H-passivated Si(100)-2×1 surface made up of H–Si–Si–H dimers, band of the rock of CH3 bonded to Si (mixed with the antisymmetric Si-C stretch of CH3 bonded to Si; the 3rd highest in wavenumber of 3 such; 3 modes per cell) at the reacting site after the step Si-H* + SiMe3Cl → Si-SiMe3* + HCl, 1.2 nm² cell / r²SCAN+rVV10 (remark: the product may have lower forms) / intensity-weighted mean harmonic frequency 687 cm^-1 / harmonic frequency with H replaced by D 537 cm^-1
surface reaction TiNI(ads) → TiI(ads) + N(ads) on TiN(100) with mixed N/Ti termination / rev-vdW-DF2 / d(Ti–N) at the transition state for the bond being cleaved 3.59 Å / magnitude of the TS imaginary frequency with the slab atoms held fixed 9 cm^-1 / net adsorbate charge at the transition state from Bader analysis -0.50 e / ΔE_ZPE‡ for the forward reaction -0.01 eV
V_O + 2 F near the a-Al₂O₃/a-InGaZnO₄ interface, 1.5 Å into the amorphous InGaZnO4 from interface 1 / HISS (remark: one site in one model; a nearby site is lower; a lower state of another sort isn't counted; a lower structure may be missing; not checked against measurements) / energy released on binding 2 free F atoms, for E_F = E_VBM of amorphous InGaZnO₄ 3.49 eV / total detachment energy of 2 F to free atoms, Fermi level at midgap of amorphous InGaZnO₄ 7.04 eV
dissociative ionization of gaseous POCl into PO + Cl⁺ + 2 e⁻ by electron impact / CCSD(T)//ωB97X-D3(BJ) (remark: not checked against measurements) / thermochemical threshold at 0 K 16.59 eV
near-interface oxygen vacancy in a-Al₂O₃/a-In₃GaZn₂O₈, 1.2 Å into the amorphous Al2O3 from interface 1, at a site bonded to 3 Al / HISS (remark: one site in one model; not converged with the cell's size; a lower structure may be missing; the same calculation in HSE06 missed its lab check) / defect effective U parameter centered on charge state +1 -2.72 eV
alpha-quartz SiO2 (P3221), P on O's site, charge -1, atom: O with 2 Si at 1.59 to 1.64 Å, 3.0 Å from the defect / PBEsol ΔSCF on r²SCAN geometries (remark: such values missed their lab check) / O 1s core-electron binding energy shift (ΔCEBE) relative to the pristine lattice -1.44 eV
Si₀.₅Ge₀.₅(100)(2×1) with one H per dimer atom, after H-to-F exchange of 6.5 H/nm², 1.23 nm² cell / HSE06//r²SCAN+rVV10 (remark: a rebuilt layer, which a real surface needn't reach; one random arrangement of the alloy; r2SCAN+rVV10 missed its lab check on level shifts) / vacuum level offset between the modified and unmodified surfaces (modified minus unmodified), referenced to the bulk-like region of the slab 1.12 eV
the gas-phase reaction Rh(CO)3(NO) → Rh(CO)2(NO) + CO / PBE0-D3(BJ) / Rh-C internuclear distance to the outgoing ligand in the undissociated reactant 1.951 Å / total WMBO to the leaving ligand 0.66 / inverse compliance constant of the breaking bond 179 N/m / atoms-in-molecules (AIM) charge on the leaving ligand in the reactant -0.10 e / vertical electronic dissociation energy (unrelaxed fragments) 141 kJ/mol
surface-bound SiI₃CH₃ on silicon-terminated tetragonal WSi₂(112) / detailed balance with unit sticking on rev-vdW-DF2 (remark: this method missed its lab check on binding energies) / lg(k_des/s⁻¹) at T = 200 °C 9.7 / lg(k_des/s⁻¹) at T = 300 °C 10.9 / lg(k_des/s⁻¹) at T = 400 °C 11.8
product complex in the Sn(SiH₃)Cl + SiH₃Cl silylation channel of the gas-phase SnCl₂ + Si₂H₆ reaction, singlet / ωB97X-D3(BJ) / entropy minus the summed entropies of the isolated reactants, all at 1 bar and 298 K -132.6 J/(mol K) / net Hirshfeld charge on the first reactant moiety -0.04 e
gaseous [Hf(SiH3)4]2 / PBE0-D3(BJ) / shortest centre–ligand Hf–Si bond length 2.521 Å / longest center-to-ligand Hf-Si distance 2.910 Å / IAO net atomic charge on the central hafnium atom 0.27 e / Bader charge of the central Hf atom 1.53 e / spacing between the two central atoms 2.898 Å
free-standing (010) slab of antipolar orthorhombic (Pbca) Hf₀.₅Zr₀.₅O₂ with 6 cation layers, indexed on a 10.0 × 5.2 × 5.1 Å cell, Hf and Zr in alternate planes, with 2 H2O taken up on each face per 51 Å² cell / LDA on r²SCAN+rVV10 geometries (remark: not checked against measurements; sensitive to the arrangement of H) / absolute value of the vacuum-level discontinuity across the film 0.24 eV
bare, unpassivated (110) RuAl, intact adsorbed TiI4, coverage 1.00 per nm² / r²SCAN on r²SCAN+rVV10 geometries (remark: partly dissociated, with a bond stretched by over 18%; at best metastable, as a reacted form is lower) / work function after adsorption 4.30 eV
gas-phase reaction NbOCl3 → NbCl3 + O / ωB97M-V//PBE0-D3(BJ) (remark: not checked against measurements) / reaction enthalpy at 298 K 712.4 kJ/mol
bare (111) face of Cu, one impact of a neutral 25 eV F atom, incident along the normal, aimed at a point 0.1 Å from the highest Cu atom, on a line that passes 0.10 Å from Cu at the top and 1.36 Å from Cu 2.1 Å below the top, slab at 0 K, depths below the host's highest atom, negative above it / r²SCAN molecular dynamics (remark: the pseudopotentials make the closest collision's repulsion too low; one trajectory, not a mean) / kinetic energy of the impinging particle at a simulation time of 0.5 fs 26.91 eV / kinetic energy of the impinging particle at a simulation time of 4.3 fs 28.10 eV / kinetic energy of the impinging particle at a simulation time of 8 fs 27.32 eV / kinetic energy of the impinging particle at a simulation time of 12.5 fs 0.62 eV / kinetic energy of the impinging particle at a simulation time of 15 fs 5.97 eV / kinetic energy of the impinging particle at a simulation time of 21.7 fs 9.47 eV
AlN, Mo(Al) defect, charge +3, atom: N with 1 Mo at 1.87 Å and 3 Al at 2.02 Å, 1.9 Å from the defect / r²SCAN ΔSCF (remark: such values missed their lab check) / N 1s core-electron binding energy shift (ΔCEBE) relative to the pristine lattice 2.84 eV / N 1s BE shift due to initial-state effects, relative to the perfect lattice 3.50 eV / final-state relaxation contribution to the N 1s BE shift from the perfect-lattice value -0.66 eV
amorphous Al₂O₃ with 7.2 OH per 100 Å² of surface, bis(tert-butylimido)bis(dimethylamido)molybdenum adsorbed on a full inhibitor layer of bis(dimethylamino)dimethylsilane (bound by SiMe2(NMe2)2 + H* → SiC4H12N* + C2H7N; 1.8 per nm²), 1.11 nm² cell / r²SCAN+rVV10 (remark: crowded by its periodic images; one patch of a glass that a learned potential made; the slab has a lower form) / shortest H···H distance between the molecule and an inhibitor 2.00 Å / Mo height of the precursor above the pristine layer's top heavy atom 2.6 Å / net molecular charge in the adsorbed state (Bader partitioning) 0.01 e
H loss from SiH₂* to give SiH* and H* on the Si-terminated (210) facet of HfSi (axis convention b < c < a) / optB88-vdW//rev-vdW-DF2 (remark: the same calculation in rev-vdW-DF2 missed its lab check) / reaction barrier measured from the adsorbed reactant 0.60 eV
TiN(111) with a full O layer on the sites of the next N layer and one third of the O terminated by H, versus amorphous HfO₂ (6.7 OH/nm²), initial uptake of tetrakis(dimethylamido)hafnium after the inhibitor acetylacetone (enol) (100 Pa; a full layer wherever it stays), precursor at 10 Pa / transition-state theory on optB88-vdW//r²SCAN+rVV10 (no better than guessing on published processes) (remark: r2SCAN+rVV10 missed its lab check on sticking probabilities; first steps on ideal surfaces, not a film's selectivity; one patch of a glass that a learned potential made; the limits are for a further step that takes 1 s or no time; this approach missed its lab check on selectivity; uptake on HfO2 may be too low; uptake on oxidised TiN is rough) / lower-bound log₁₀ uptake-rate ratio, oxidised TiN/HfO₂, at 150 °C 12.4 / lower-bound log₁₀ uptake-rate ratio, oxidised TiN/HfO₂, at 250 °C 12.0 / lower-bound log₁₀ uptake-rate ratio, oxidised TiN/HfO₂, at 350 °C 11.8 / upper bound on log10(r_ox-TiN/r_HfO₂) at 150 °C 18.5 / upper bound on log10(r_ox-TiN/r_HfO₂) at 250 °C 19.7 / upper bound on log10(r_ox-TiN/r_HfO₂) at 350 °C 18.9
Hf2Ga (I4/mcm), r2SCAN structure / r2SCAN / areal ballistic conductance for transport normal to the (001) plane 0.757 ×10¹⁵ S/m² / areal ballistic conductance for transport normal to the (100) plane 0.516 ×10¹⁵ S/m² / areal ballistic conductance for transport normal to the (110) plane 0.509 ×10¹⁵ S/m² / areal ballistic conductance for transport normal to the (101) plane 0.719 ×10¹⁵ S/m² / areal ballistic conductance for transport normal to the (111) plane 0.683 ×10¹⁵ S/m²
the gas-phase dissociative ionization e⁻ + GeCl3(NEtMe) → GeCl2(NEtMe) + Cl⁺ + 2 e⁻ / PBE0-D3(BJ)//ωB97X-D3(BJ) (remark: not checked against measurements) / thermochemical threshold at 0 K 16.66 eV
cubic AlP, Sn(Al) defect, charge +1, no free-carrier scattering, 1e20 defects/cm³ / HSE06 (partly with r²SCAN force constants) + T-matrix and Boltzmann transport (remark: the same calculation in r2SCAN missed its lab check on dopants that give free carriers; the defect's scattering is probably a little low) / reduction in lattice thermal conductivity at 300 K 56 % / 300 K thermal resistivity rise due to defects 12 m K/kW
non-crystalline In–Ga–Zn oxide with [In]:[Ga]:[Zn] = 1:3:2, O atom (bonded to 3 Ga; 2.59 Å from the defect) at an O vacancy holding two H (charge +2; as one H on metal and a hydroxyl; the missing O was bonded to 2 Ga and 1 Zn; nearest metals Ga at 1.9 Å, Ga at 2.0 Å, Zn at 2.9 Å, Ga at 3.3 Å and Ga at 3.3 Å) / LAK on r²SCAN geometries (remark: such values missed their lab check; a learned potential made the glass) / ¹⁷O quadrupolar coupling constant C_Q 4.69 MHz
InGaZnO₄ (amorphous, quench rate = 3 K/ps), O atom (of a hydroxyl; neighbours Ga at 1.97 Å (which has 4 O), In at 2.19 Å (6 O); H at 0.969 Å; 0.97 Å from the defect) at interstitial H (charge -1; as a hydroxyl; nearest metals Ga at 2.4 Å, Ga at 2.5 Å, Zn at 2.5 Å, Ga at 2.8 Å and In at 2.8 Å) / HSE06 on r²SCAN geometries (remark: such values missed their lab check; a learned potential made the glass; the structure isn't a minimum in HSE06; metals trap two of the electrons, and in HSE06 such forms are almost never as stable as charge +1; includes a lasting rearrangement of the glass) / ¹⁷O quadrupolar coupling constant C_Q -6.59 MHz / asymmetry η_Q of the quadrupole coupling tensor 0.67
HfO₂(100) thin-film capacitor (tetragonal P42/nmc phase, W(110) electrodes, short-circuited), 8 cation planes thick, clamped to the polar phase's lattice, pseudocubic indices, fourfold axis in the plane along the polar phase's long axis, bcc W strained to fit the film, abrupt single-domain model / PBEsol with a finer k-mesh on r²SCAN+rVV10 geometries (remark: not checked against measurements) / energy relative to the same capacitor with the film in the polar phase 80 meV per formula unit
the reaction OH* → H* + O* on Si-terminated hexagonal MoSi2(10-11) / optB88-vdW//rev-vdW-DF2 (remark: not checked against measurements) / energy change of the surface reaction, each species adsorbed on its own -0.32 eV
V₃B₂ (P4/mbm) / r2SCAN (remark: not checked against measurements) / square of the intraband plasma energy along the a axis 13.4 eV² / (ħω_p,c)² 23.2 eV²
gas-phase reaction Ni(acnac)2 → Ni(acnac) + acnac, acnac: 4-methylamino-3-penten-2-onato / ωB97M-V//PBE0-D3(BJ) (remark: not checked against measurements; a ground state's spin is unsure) / bond strength as the dissociation enthalpy at T = 298 K 361.3 kJ/mol / reaction free energy at 298 K and 1 bar 299 kJ/mol / reaction free energy at 500 K and 1 bar 255 kJ/mol / reaction free energy at 700 K and 1 bar 212 kJ/mol
wurtzite GaN (P63mc), B on Ga's site next to a vacancy of Ga, charge -1, spin 1, about C1 symmetry, nucleus: Ga with 4 N at 1.92 to 1.99 Å, 3.62 Å from the atom with the most spin / DD-PBE0 on HSE06 geometries / ⁶⁹Ga quadrupole coupling constant 16.6 MHz / spin density integrated over the atom's Voronoi cell -0.005 electrons
aqueous complex formation ([Sn(H₂O)₅]^2+ + C₆H₄O₂^2- = [Sn(C₆H₄O₂)(H₂O)₂] + 3 H₂O), ligand, in any protonation state: catecholate / ωB97M-V/C-PCM//B3LYP-D4 with no outer waters (remark: the same calculation in ωB97M-V/SMD missed its lab check) / log₁₀ K_bind (25 °C) 53.1
decomposition of adsorbed CCHC(O)CHCCHC to adsorbed CCHCCHCO and adsorbed CHC on the Ru(0001) surface / optB88-vdW//rev-vdW-DF2 (remark: the same calculation in rev-vdW-DF2 missed its lab check) / reaction barrier measured from the adsorbed reactant 1.19 eV
HCHO/Co(0001), clean surface, coverage 1.19 per nm², intact / r²SCAN+rVV10 / shortest O-Co bond length between adsorbate and surface 2.00 Å / shortest C-Co bond length between adsorbate and surface 1.97 Å / largest change in C-O bond length on adsorption 0.173 Å / largest change in C-H bond length on adsorption -0.021 Å